CuPt-ordered GaAlAs2 in R3m (at 1 GPa) was studied in vdW-DF3-opt2, where its volume equals 23 Å³ per atom.